Calculated properties

[PBE] Ag-Ni-In compound AgNi4In in P-6m2 (remark: doubtful): density of states within about 0.2 eV of the Fermi level = 0.840 states/eV per atom
[MACE-MPA-0 (machine-learned potential)] Ta3Mo3N4 in P4mm, +2.25% shear strain between [001] and [110]: energy relative to the unstrained cell = 1.141 meV/atom, shear stress = 1.383 GPa